Calculated properties

[SCAN+rVV10] SrCu4Sn (F-43m), Mn substituting for Cu, 1 in 16 (remark: doubtful: the moment doesn't fit the electron count, so bands are partly filled on this k-mesh): net spin moment of the cell = 4.292 μB, largest spin moment on one atom = 3.913 μB
[LDA] hexagonal LaBr3 (#176), Se_Br defect, 1/18 substitution: net spin moment of the cell = 1 μB, largest spin moment on one atom = 0.785 μB
[mTASK] cubic Nb2Ca2O7 (#227), Te_Ca defect, 1/8 substitution: net spin moment of the cell = 2 μB, largest spin moment on one atom = 1.027 μB
[SOGGA11] α-Mg2C3, Ni_Mg defect, with 12.5% nickel (remark: doubtful: the moment doesn't fit the electron count, so bands are partly filled on this k-mesh): net spin moment of the cell = 1.661 μB, largest spin moment on one atom = 0.973 μB